Relaxed structures from a DFT study of these cases:
- C on Si's site with added H near the interface of nitrided SiO2 on the polar faces of 4H-SiC
- C on Si's site near the interface of nitrided SiO2 on the polar faces of 4H-SiC

They can include metastable forms and reference structures, such as a clean host or a free molecule. Learned potentials proposed many of the starting structures, and made any amorphous part.

A periodic cell (C84H4N13O62Si121, charge +1), relaxed in r2SCAN:
284
Lattice="11.0972 0 0 -0.4268 11.089 0 -0.4669 -0.38 26.8402" pbc="T T T"
C 7.999 0.706 0.543
C 2.041 2.065 0.718
C 3.297 7.295 0.702
C 0.22 7.952 0.698
C 10.143 2.943 0.801
C 6.356 6.524 0.754
N 5.019 1.385 0.93
C 1.229 5.063 0.873
N 8.392 8.794 0.898
N 5.418 9.575 0.874
N 10.559 10.975 0.906
N 7.113 3.616 0.979
N 4.208 4.292 0.981
N 9.266 5.829 1.018
N 2.463 10.255 0.951
Si 9.741 1.139 1.304
Si 6.698 1.907 1.345
Si 5.04 7.86 1.278
Si 2.005 8.558 1.34
Si 10.063 9.295 1.303
Si 7.118 10.015 1.253
Si 1.591 0.331 1.36
Si 3.771 2.595 1.361
Si 0.778 3.336 1.425
Si 8.796 4.141 1.434
Si 5.86 4.788 1.431
Si 2.958 5.521 1.431
Si 8.065 7.083 1.404
Si 4.152 10.766 1.363
Si -0.143 6.252 1.476
C 9.697 1.135 3.215
C 6.73 1.86 3.237
C 5.006 7.781 3.201
C 2.002 8.509 3.246
C 10.145 9.246 3.228
C 7.141 10.034 3.189
C 1.593 0.388 3.256
C 3.731 2.601 3.268
C 0.763 3.336 3.298
C 8.855 4.093 3.31
C 5.877 4.842 3.299
C 2.896 5.57 3.305
C -0.103 6.287 3.335
C 7.999 7.066 3.284
C 4.153 10.743 3.257
Si 8.849 10.49 3.845
Si 6.29 0.147 3.875
Si 3.298 0.88 3.894
Si 0.311 1.608 3.876
Si 8.425 2.357 3.883
Si 5.456 3.101 3.879
Si 2.466 3.834 3.916
Si 10.574 4.557 3.938
Si 7.58 5.337 3.917
Si 4.599 6.07 3.902
Si 1.606 6.797 3.916
Si 9.709 7.543 3.912
Si 6.713 8.303 3.858
Si 3.724 9.014 3.865
Si 0.738 9.758 3.891
C 6.285 0.146 5.783
C 3.3 0.895 5.806
C 0.297 1.606 5.772
C 8.432 2.354 5.781
C 5.481 3.112 5.758
C 2.465 3.835 5.815
C 10.591 4.55 5.842
C 7.591 5.333 5.801
C 4.596 6.068 5.795
C 1.604 6.807 5.811
C 9.715 7.539 5.805
C 6.707 8.284 5.772
C 3.722 9.015 5.778
C 0.745 9.776 5.816
C 8.843 10.478 5.758
Si 1.583 0.432 6.425
Si 9.689 1.104 6.386
Si 6.73 1.867 6.401
Si 3.791 2.627 6.369
Si 0.77 3.286 6.433
Si 8.857 4.083 6.402
Si 5.884 4.84 6.405
Si 2.889 5.573 6.413
Si -0.102 6.298 6.42
Si 8 7.058 6.415
Si 5.004 7.791 6.413
Si 2.02 8.535 6.43
Si 10.131 9.265 6.412
Si 7.132 9.999 6.402
Si 4.148 10.739 6.408
C 3.958 2.69 8.213
C 9.671 1.085 8.274
C 6.745 1.867 8.296
C 8.855 4.088 8.278
C 5.899 4.857 8.298
C 2.884 5.569 8.296
C -0.103 6.268 8.301
C 8.004 7.053 8.312
C 4.991 7.784 8.309
C 1.998 8.566 8.332
C 10.132 9.257 8.31
C 7.118 9.991 8.301
C 4.129 10.751 8.308
C 1.552 0.565 8.383
C 0.814 3.133 8.381
H 2.956 2.421 8.539
Si 7.976 0.619 8.933
Si 5.052 1.373 8.916
Si 10.048 2.797 8.891
Si 7.146 3.599 8.932
Si 4.205 4.384 8.928
Si 1.2 5.046 8.928
Si 9.282 5.804 8.94
Si 6.292 6.57 8.942
Si 8.408 8.776 8.946
Si 5.407 9.5 8.946
Si 10.921 -0.114 8.966
C 1.537 1.925 9.049
Si 3.282 7.304 8.961
Si 0.303 8.012 8.963
Si 2.421 10.302 8.99
C 1.879 2.05 10.517
C 10.035 2.836 10.726
C 7.96 0.633 10.831
C 4.961 1.366 10.805
C 7.114 3.601 10.825
C 4.123 4.335 10.83
C 1.151 5.118 10.771
C 9.258 5.801 10.841
C 6.259 6.548 10.838
C 8.393 8.776 10.838
C 5.395 9.487 10.845
C -0.156 -0.111 10.851
C 3.265 7.276 10.865
C 0.264 8.021 10.867
C 2.405 10.237 10.879
Si 0.672 3.361 11.13
Si 6.673 1.879 11.44
Si 3.664 2.6 11.37
Si 8.83 4.07 11.449
Si 7.971 7.046 11.447
Si 1.546 0.372 11.489
Si 9.673 1.141 11.46
Si 5.846 4.825 11.478
Si 2.833 5.547 11.498
Si -0.139 6.285 11.502
Si 4.972 7.755 11.499
Si 1.969 8.494 11.498
Si 10.089 9.267 11.493
Si 7.098 9.997 11.463
Si 4.126 10.728 11.466
C 0.729 3.295 12.85
C 9.699 1.166 13.348
C 6.657 1.882 13.303
C 3.64 2.593 13.293
C 7.979 7.054 13.309
C 7.088 10.006 13.347
C 4.118 10.711 13.346
C 8.882 4.045 13.36
C 5.883 4.831 13.386
C 2.811 5.498 13.428
C -0.142 6.245 13.447
C 4.951 7.723 13.417
C 1.951 8.482 13.376
C 10.089 9.305 13.396
C 1.566 0.413 13.466
Si 0.336 1.828 13.895
Si 8.378 2.357 13.937
Si 2.195 3.728 13.868
Si -0.387 4.371 13.886
Si 7.644 5.328 13.936
Si 3.666 8.983 13.935
Si 6.232 0.159 13.951
Si 3.308 0.883 13.979
Si 5.388 3.125 13.962
Si 9.656 7.576 13.973
Si 6.68 8.261 13.984
Si 8.778 10.547 13.962
Si 4.536 5.965 14.061
Si 1.553 6.729 14.096
Si 0.697 9.734 14.074
C 0.724 3.291 15.173
O 7.943 5.448 15.546
H 6.69 8.255 15.464
O 3.602 0.983 15.601
O 8.353 2.191 15.573
O 3.471 8.955 15.556
O 8.521 10.738 15.592
N 6.268 0.415 15.689
N 5.316 3.11 15.72
O 4.541 5.696 15.698
N 9.487 7.775 15.679
N 0.719 9.433 15.819
N 1.625 6.801 15.867
Si 7.889 0.753 16.209
Si 5.018 1.471 16.283
H 0.708 3.275 16.262
Si 2.121 8.447 16.306
Si 8.978 6.315 16.445
Si 4.992 4.502 16.732
O 10.357 5.444 16.695
Si 10.458 8.78 16.71
Si 0.605 6.258 17.189
O 6.121 5.162 17.702
O 0.021 7.688 17.725
O 7.881 0.864 17.783
O 3.901 3.94 17.831
O 8.217 6.763 17.765
O 2.58 8.437 17.829
O 9.745 9.695 17.834
O 4.876 1.525 17.895
Si 6.866 6.334 18.535
O 1.157 5.659 18.611
O 5.947 7.659 18.703
O 0.282 0.647 18.821
Si 3.981 2.599 18.759
O 2.5 2.001 18.972
Si 10.005 10.475 19.225
Si 7.607 0.381 19.294
O 6.023 10.327 19.339
Si 2.462 8.859 19.372
O 2.079 10.43 19.387
Si 1.716 0.745 19.577
O 9.001 -0.228 19.794
Si 5.529 8.823 19.756
O 7.43 5.788 19.938
Si 0.678 6.375 20.035
O 3.939 8.765 20.003
O 7.396 1.734 20.146
O 10.138 6.208 20.115
O 1.419 7.839 20.094
O 4.626 2.807 20.215
O -0.382 9.811 20.562
Si 8.803 5.511 20.756
O 8.929 3.884 20.873
O 1.405 0.87 21.175
O 6.218 8.432 21.158
Si 7.913 2.707 21.348
O 1.192 5.655 21.397
Si 5.125 2.62 21.741
Si 0.205 10.674 21.833
O 6.544 3.39 21.908
O 5.435 1.077 22.155
O 8.574 6.139 22.219
O 7.596 10.415 22.154
O 8.642 1.828 22.503
Si 6.603 9.2 22.511
O 3.981 3.127 22.749
O 10.523 0.039 22.781
O 1.264 9.908 22.796
Si 8.966 0.319 22.998
Si 1.298 5.784 23.001
O 5.313 9.813 23.261
O 2.359 6.918 23.448
Si 5.28 0.243 23.534
Si 7.733 6.61 23.495
O 7.339 8.163 23.464
O 1.831 4.374 23.558
O 6.4 5.705 23.667
O -0.091 6.138 23.739
O 3.719 0.229 23.872
Si 3.189 3.666 24.038
Si 2.038 10.358 24.155
O 8.617 0.004 24.567
O 4.595 7.321 24.714
O 6.138 0.878 24.779
O 4.204 4.683 24.786
Si 5.303 5.863 24.831
O 8.64 6.53 24.813
Si 2.997 7.526 24.794
O 2.573 9.06 24.933
O 1.511 0.13 25.131
O 2.66 2.537 25.073
Si 10.132 6.055 25.098
O -0.044 2.161 25.211
O 8.28 2.368 25.351
Si 7.604 0.868 25.503
O 9.995 4.473 25.471
Si 1.434 1.654 25.676
Si 9.744 2.914 25.818
O 2.525 6.709 26.13
O -0.285 7.147 26.131
O 6.146 5.863 26.208
H 0.805 4.693 26.623

A periodic cell (C84H4N13O62Si121, charge -3), relaxed in r2SCAN:
284
Lattice="11.0972 0 0 -0.4268 11.089 0 -0.4669 -0.38 26.8402" pbc="T T T"
C 7.972 0.713 0.556
C 2.002 2.076 0.731
C 3.271 7.303 0.721
C 0.192 7.966 0.703
C 10.106 2.963 0.811
C 6.322 6.533 0.778
N 4.981 1.403 0.928
C 1.196 5.072 0.875
N 8.354 8.81 0.902
N 5.382 9.576 0.867
N 10.526 10.988 0.914
N 7.061 3.621 0.971
N 4.167 4.303 0.987
N 9.232 5.841 1.003
N 2.43 10.267 0.953
Si 9.706 1.165 1.331
Si 5.007 7.872 1.301
Si 10.03 9.307 1.32
Si 7.073 10.036 1.275
Si 1.555 0.339 1.395
Si 6.666 1.907 1.381
Si 3.734 2.603 1.387
Si 0.737 3.352 1.446
Si 8.034 7.098 1.422
Si 1.977 8.567 1.358
Si 4.132 10.778 1.391
Si 8.75 4.143 1.45
Si 5.82 4.791 1.457
Si 2.918 5.534 1.454
Si -0.176 6.265 1.484
C 9.668 1.153 3.234
C 4.976 7.789 3.214
C 10.115 9.259 3.226
C 7.116 10.049 3.199
C 1.563 0.403 3.272
C 6.687 1.879 3.267
C 3.688 2.606 3.277
C 0.722 3.354 3.311
C 8.804 4.107 3.306
C 5.831 4.84 3.318
C 2.857 5.577 3.317
C -0.142 6.316 3.325
C 7.957 7.073 3.287
C 1.973 8.518 3.252
C 4.129 10.749 3.269
Si 6.263 0.159 3.877
Si 3.274 0.882 3.907
Si 0.289 1.62 3.917
Si 8.389 2.375 3.89
Si 5.399 3.102 3.929
Si 2.433 3.839 3.946
Si 10.514 4.594 3.919
Si 7.534 5.346 3.928
Si 4.563 6.074 3.919
Si 1.568 6.805 3.912
Si 9.668 7.563 3.913
Si 6.691 8.315 3.87
Si 3.693 9.025 3.873
Si 0.711 9.771 3.902
Si 8.831 10.504 3.864
C 6.28 0.146 5.788
C 3.299 0.874 5.801
C 0.308 1.637 5.814
C 8.408 2.369 5.79
C 5.403 3.092 5.832
C 2.428 3.835 5.832
C 10.514 4.61 5.779
C 7.529 5.343 5.811
C 4.563 6.072 5.805
C 1.575 6.805 5.807
C 9.676 7.572 5.801
C 6.688 8.299 5.777
C 3.711 9.009 5.782
C 0.736 9.773 5.817
C 8.839 10.506 5.767
Si 9.697 1.137 6.408
Si 6.707 1.866 6.424
Si 8.811 4.111 6.408
Si 5.825 4.827 6.434
Si 2.857 5.566 6.429
Si -0.149 6.333 6.413
Si 7.968 7.068 6.419
Si 4.991 7.788 6.42
Si 2.008 8.523 6.432
Si 10.121 9.293 6.425
Si 7.135 10.012 6.407
Si 4.152 10.729 6.42
Si 1.608 0.42 6.462
Si 3.687 2.58 6.475
Si 0.689 3.389 6.455
C 9.708 1.14 8.286
C 6.724 1.854 8.315
C 0.521 3.556 8.251
C 8.748 4.125 8.28
C 5.784 4.796 8.324
C 2.851 5.552 8.306
C -0.164 6.396 8.29
C 7.967 7.066 8.317
C 4.994 7.767 8.319
C 2.023 8.502 8.33
C 10.15 9.333 8.321
C 7.147 10.002 8.308
C 4.182 10.693 8.319
C 1.736 0.433 8.381
C 3.678 2.455 8.389
H 1.606 2.501 8.652
Si 10.053 2.907 8.848
Si 8.016 0.636 8.934
Si 7.094 3.596 8.931
Si 1.101 5.141 8.871
Si 9.255 5.825 8.918
Si 6.257 6.531 8.944
Si 0.296 8.069 8.948
Si 8.436 8.797 8.939
Si 5.449 9.477 8.949
Si -0.049 -0.022 8.952
Si 5.037 1.323 8.952
C 2.364 1.769 9.02
Si 4.072 4.265 8.964
Si 3.289 7.259 8.957
Si 2.481 10.206 8.967
C 2.136 1.992 10.576
C 10.078 2.84 10.703
C 1.167 5.123 10.74
C 8.013 0.622 10.836
C 5.038 1.334 10.847
C 7.136 3.59 10.831
C 9.278 5.803 10.828
C 6.285 6.534 10.846
C 8.435 8.778 10.841
C -0.081 -0.086 10.857
C 4.145 4.309 10.871
C 3.299 7.254 10.868
C 0.296 8.029 10.862
C 5.442 9.467 10.857
C 2.464 10.192 10.878
Si 0.781 3.295 10.994
Si 9.727 1.156 11.425
Si 6.731 1.859 11.442
Si 3.732 2.558 11.432
Si 8.874 4.059 11.418
Si 8.006 7.042 11.431
Si 1.642 0.378 11.472
Si 5.868 4.808 11.471
Si 2.841 5.53 11.476
Si -0.106 6.277 11.467
Si 4.999 7.739 11.491
Si 2.007 8.474 11.491
Si 10.141 9.285 11.472
Si 7.142 9.994 11.455
Si 4.17 10.704 11.473
C 0.804 3.265 12.764
C 9.75 1.16 13.332
C 6.713 1.87 13.32
C 8.928 4.039 13.344
C 8.017 7.047 13.305
C 3.717 2.581 13.355
C 5.924 4.815 13.396
C 2.845 5.484 13.423
C -0.106 6.233 13.429
C 4.991 7.704 13.423
C 1.99 8.464 13.389
C 10.136 9.3 13.395
C 7.139 9.996 13.354
C 4.168 10.688 13.372
C 1.629 0.395 13.479
Si 0.394 1.812 13.847
Si 2.244 3.708 13.835
Si -0.327 4.346 13.801
Si 6.281 0.145 13.947
Si 8.439 2.351 13.912
Si 7.688 5.315 13.911
Si 9.701 7.563 13.94
Si 3.709 8.963 13.933
Si 8.836 10.546 13.947
Si 3.361 0.867 13.994
Si 5.442 3.109 13.974
Si 4.57 5.946 14.045
Si 6.722 8.248 13.973
Si 1.584 6.706 14.068
Si 0.742 9.734 14.063
C 0.76 3.289 15.112
O 7.964 5.432 15.542
H 6.736 8.24 15.457
O 3.655 0.955 15.636
O 8.415 2.193 15.566
O 3.517 8.911 15.568
O 8.578 10.734 15.594
N 6.326 0.4 15.704
O 4.567 5.679 15.703
N 9.538 7.751 15.669
N 5.389 3.093 15.752
N 0.761 9.417 15.831
N 1.641 6.771 15.872
Si 7.948 0.758 16.184
H 0.724 3.284 16.201
Si 5.075 1.454 16.284
Si 2.152 8.414 16.283
Si 9.005 6.3 16.42
Si 5.021 4.485 16.717
O 10.366 5.422 16.736
Si -0.599 8.758 16.694
Si 0.621 6.243 17.182
O 6.124 5.161 17.723
O 8.233 6.761 17.744
O 0.042 7.671 17.74
O 7.947 0.879 17.773
O 3.924 3.926 17.831
O 2.603 8.403 17.823
O 9.775 9.668 17.834
O 4.919 1.509 17.911
Si 6.882 6.346 18.507
O 1.164 5.65 18.626
Si 4.002 2.58 18.74
O 5.964 7.677 18.682
O 0.275 0.647 18.824
O 2.515 1.98 18.948
Si 10.011 10.458 19.215
Si 7.629 0.386 19.263
Si 2.471 8.848 19.349
O 6.03 10.345 19.306
O 2.072 10.416 19.365
Si 1.72 0.735 19.557
Si 5.542 8.841 19.729
O 9 -0.26 19.787
O 7.43 5.821 19.93
Si 0.676 6.381 20.029
O 3.952 8.781 19.989
O 7.413 1.73 20.134
O 10.131 6.224 20.122
O 1.435 7.84 20.099
O 4.608 2.792 20.218
O -0.376 9.813 20.564
Si 8.793 5.527 20.754
O 8.912 3.895 20.856
O 6.235 8.462 21.131
O 1.416 0.871 21.157
Si 7.904 2.711 21.339
O 1.171 5.667 21.401
Si 5.108 2.616 21.744
Si 0.204 10.688 21.831
O 6.529 3.392 21.884
O 5.436 1.079 22.155
O 8.549 6.132 22.22
O 7.595 10.432 22.16
O 8.633 1.844 22.495
Si 6.602 9.213 22.501
O 3.964 3.122 22.747
O 10.512 0.068 22.758
O 1.257 9.928 22.797
Si 8.956 0.34 23.019
Si 1.265 5.795 23.012
O 5.299 9.816 23.232
O 7.327 8.161 23.439
Si 5.281 0.246 23.543
O 1.82 4.383 23.534
Si 7.713 6.604 23.504
O 2.305 6.945 23.452
O 6.379 5.705 23.669
O -0.132 6.126 23.736
O 3.715 0.241 23.855
Si 3.163 3.664 24.044
Si 2.029 10.381 24.167
O 8.609 0.01 24.573
O 4.564 7.319 24.639
O 6.149 0.868 24.769
O 4.184 4.684 24.765
Si 5.275 5.873 24.839
O 8.62 6.538 24.81
Si 2.972 7.536 24.801
O 2.576 9.079 24.916
O 1.492 0.153 25.114
O 2.619 2.536 25.056
Si 10.109 6.054 25.124
O -0.075 2.159 25.202
O 8.267 2.366 25.337
O 9.964 4.467 25.444
Si 7.602 0.867 25.552
Si 1.397 1.666 25.713
Si 9.723 2.914 25.85
O 2.52 6.722 26.125
O -0.305 7.163 26.116
O 6.095 5.897 26.211
H 0.782 4.696 26.626

A periodic cell (C84H4N13O62Si121, charge -3), relaxed in r2SCAN:
284
Lattice="11.0972 0 0 -0.4268 11.089 0 -0.4669 -0.38 26.8402" pbc="T T T"
C 7.968 0.713 0.552
C 1.999 2.077 0.727
C 3.269 7.305 0.717
C 0.188 7.967 0.703
C 10.102 2.963 0.807
C 6.319 6.534 0.777
N 4.978 1.404 0.924
C 1.194 5.074 0.871
N 8.351 8.81 0.902
N 5.379 9.577 0.865
N 2.427 10.268 0.949
N 10.522 10.988 0.91
N 7.059 3.623 0.97
N 4.164 4.305 0.984
N 9.23 5.843 1.003
Si 9.702 1.165 1.327
Si 5.005 7.873 1.3
Si 10.026 9.307 1.318
Si 7.07 10.036 1.275
Si 1.552 0.34 1.39
Si 6.663 1.908 1.379
Si 3.732 2.605 1.382
Si 0.734 3.353 1.439
Si 8.748 4.144 1.449
Si 2.917 5.537 1.45
Si 8.031 7.099 1.422
Si 1.974 8.568 1.356
Si 4.129 10.779 1.389
Si 5.817 4.793 1.456
Si -0.178 6.266 1.484
C 9.661 1.153 3.228
C 4.973 7.79 3.212
C 1.97 8.521 3.249
C 10.112 9.26 3.225
C 7.112 10.049 3.198
C 1.56 0.403 3.266
C 6.683 1.88 3.263
C 3.686 2.607 3.271
C 0.719 3.356 3.303
C 8.802 4.107 3.306
C 5.828 4.84 3.318
C 2.855 5.582 3.312
C -0.144 6.316 3.326
C 7.955 7.073 3.288
C 4.125 10.751 3.267
Si 6.26 0.161 3.876
Si 3.27 0.884 3.907
Si 0.282 1.619 3.901
Si 8.382 2.374 3.889
Si 5.396 3.101 3.93
Si 2.433 3.844 3.931
Si 10.512 4.594 3.913
Si 7.532 5.346 3.928
Si 4.561 6.076 3.917
Si 1.567 6.81 3.912
Si 9.666 7.564 3.913
Si 6.688 8.316 3.869
Si 3.689 9.027 3.873
Si 0.709 9.773 3.903
Si 8.826 10.504 3.861
C 6.277 0.147 5.782
C 3.291 0.879 5.801
C 0.295 1.639 5.793
C 8.397 2.368 5.791
C 5.394 3.093 5.833
C 2.423 3.844 5.814
C 10.511 4.611 5.783
C 7.528 5.341 5.812
C 4.563 6.073 5.803
C 1.575 6.813 5.808
C 9.675 7.571 5.802
C 6.687 8.297 5.777
C 3.708 9.01 5.778
C 0.732 9.779 5.817
C 8.835 10.503 5.765
Si 9.686 1.134 6.402
Si 6.692 1.863 6.439
Si 0.69 3.385 6.386
Si 8.806 4.105 6.402
Si 5.822 4.825 6.435
Si 2.858 5.574 6.424
Si -0.146 6.336 6.408
Si 7.966 7.067 6.419
Si 4.988 7.791 6.421
Si 2.009 8.537 6.447
Si 10.121 9.294 6.426
Si 7.129 10.012 6.408
Si 4.151 10.728 6.417
Si 1.595 0.429 6.463
Si 3.675 2.587 6.478
C 0.589 3.487 8.233
C 9.69 1.128 8.284
C 6.694 1.846 8.326
C 8.775 4.116 8.279
C 5.796 4.793 8.325
C 2.86 5.567 8.304
C -0.157 6.368 8.288
C 7.971 7.059 8.317
C 4.998 7.766 8.318
C 2.029 8.534 8.342
C 10.15 9.319 8.322
C 7.146 9.996 8.308
C 4.19 10.686 8.294
C 1.68 0.473 8.361
C 3.634 2.499 8.376
H 1.341 2.759 8.551
Si -0.058 -0.028 8.948
Si 7.99 0.635 8.933
Si 10.04 2.874 8.85
Si 7.095 3.577 8.931
Si 1.131 5.154 8.874
Si 9.256 5.823 8.923
Si 6.258 6.529 8.944
Si 0.313 8.067 8.947
Si 8.435 8.793 8.94
Si 5.443 9.48 8.941
Si 4.935 1.317 8.969
Si 4.074 4.269 8.961
Si 3.287 7.284 8.956
Si 2.481 10.318 8.985
C 2.607 1.526 9.158
C 2.142 1.984 10.565
C 10.096 2.831 10.7
C 1.175 5.103 10.737
C 8.012 0.619 10.837
C 7.146 3.586 10.832
C 9.283 5.797 10.829
C 6.288 6.531 10.847
C 8.435 8.774 10.842
C -0.081 -0.092 10.858
C 5.037 1.339 10.859
C 4.149 4.308 10.873
C 3.3 7.254 10.87
C 0.298 8.019 10.863
C 5.438 9.468 10.855
C 2.457 10.194 10.891
Si 0.794 3.281 11.024
Si 9.727 1.144 11.427
Si 6.73 1.856 11.443
Si 8.882 4.052 11.418
Si 8.007 7.038 11.431
Si 1.641 0.373 11.494
Si 3.736 2.558 11.451
Si 5.874 4.804 11.47
Si 2.851 5.529 11.479
Si -0.1 6.269 11.468
Si 5.001 7.74 11.489
Si 2.008 8.475 11.492
Si 10.143 9.278 11.471
Si 7.139 9.991 11.454
Si 4.164 10.707 11.476
C 0.814 3.254 12.783
C 9.753 1.155 13.334
C 6.718 1.866 13.324
C 8.935 4.032 13.342
C 8.022 7.04 13.306
C 3.722 2.58 13.372
C 5.929 4.81 13.397
C 2.849 5.48 13.426
C -0.1 6.225 13.428
C 4.994 7.701 13.424
C 1.991 8.459 13.394
C 10.139 9.293 13.396
C 7.14 9.992 13.355
C 4.17 10.685 13.378
C 1.629 0.389 13.498
Si -0.324 4.341 13.809
Si 6.284 0.142 13.95
Si 0.395 1.804 13.864
Si 8.441 2.345 13.913
Si 2.252 3.705 13.852
Si 7.692 5.308 13.911
Si 9.705 7.556 13.941
Si 3.711 8.959 13.936
Si 8.838 10.54 13.947
Si 3.364 0.863 14.004
Si 5.45 3.105 13.981
Si 4.575 5.942 14.046
Si 6.725 8.243 13.973
Si 1.589 6.703 14.07
Si 0.744 9.726 14.07
C 0.76 3.287 15.125
O 7.969 5.423 15.542
H 6.741 8.233 15.457
O 3.661 0.951 15.647
O 8.423 2.188 15.568
O 3.519 8.904 15.572
O 8.582 10.729 15.595
N 6.331 0.397 15.708
O 4.572 5.675 15.704
N 9.542 7.742 15.67
N 5.399 3.09 15.759
N 0.761 9.409 15.837
N 1.643 6.765 15.875
Si 7.954 0.754 16.186
H 0.719 3.286 16.214
Si 5.082 1.451 16.29
Si 2.153 8.407 16.287
Si 9.008 6.291 16.421
Si 5.024 4.481 16.72
O 10.369 5.414 16.739
Si -0.598 8.749 16.697
Si 0.624 6.236 17.185
O 6.125 5.158 17.726
O 8.237 6.754 17.744
O 0.042 7.664 17.744
O 7.952 0.876 17.774
O 3.925 3.923 17.83
O 2.602 8.4 17.827
O 9.77 9.658 17.837
O 4.925 1.508 17.918
Si 6.885 6.343 18.508
O 1.166 5.644 18.63
Si 4.005 2.579 18.742
O 5.971 7.677 18.68
O 0.283 0.634 18.816
O 2.519 1.975 18.952
Si 10.014 10.452 19.213
Si 7.634 0.387 19.266
O 6.037 10.343 19.31
Si 2.476 8.844 19.354
O 2.081 10.413 19.375
Si 1.724 0.73 19.558
Si 5.548 8.838 19.729
O 9.007 -0.254 19.791
O 7.432 5.819 19.932
Si 0.678 6.378 20.031
O 3.958 8.775 19.989
O 7.415 1.731 20.134
O 10.133 6.224 20.123
O 1.44 7.836 20.103
O 4.61 2.8 20.219
O -0.374 9.806 20.562
Si 8.795 5.527 20.756
O 8.915 3.896 20.861
O 6.24 8.456 21.131
O 1.409 0.87 21.156
Si 7.906 2.711 21.341
O 1.171 5.663 21.403
Si 5.109 2.618 21.744
Si 0.202 10.683 21.83
O 6.532 3.391 21.888
O 5.435 1.079 22.151
O 8.549 6.138 22.22
O 7.59 10.433 22.16
O 8.638 1.841 22.495
Si 6.599 9.212 22.501
O 3.965 3.123 22.748
O 10.509 0.057 22.758
O 1.258 9.925 22.794
Si 8.955 0.337 23.018
Si 1.264 5.796 23.013
O 5.293 9.814 23.225
O 2.304 6.948 23.45
O 7.324 8.163 23.443
Si 5.278 0.245 23.538
O 1.821 4.385 23.537
Si 7.711 6.607 23.505
O 6.378 5.705 23.669
O -0.132 6.127 23.737
O 3.712 0.244 23.85
Si 3.164 3.665 24.045
Si 2.028 10.382 24.163
O 8.608 0.008 24.572
O 4.563 7.319 24.637
O 6.147 0.866 24.764
O 4.185 4.684 24.767
Si 5.275 5.873 24.839
O 8.619 6.541 24.811
Si 2.972 7.538 24.799
O 2.578 9.082 24.914
O 1.49 0.153 25.109
O 2.618 2.536 25.054
Si 10.107 6.054 25.123
O -0.078 2.16 25.199
O 8.263 2.365 25.333
O 9.959 4.467 25.441
Si 7.599 0.865 25.549
Si 1.395 1.666 25.709
Si 9.718 2.914 25.846
O 2.517 6.725 26.122
O -0.307 7.163 26.116
O 6.095 5.899 26.21
H 0.78 4.701 26.621
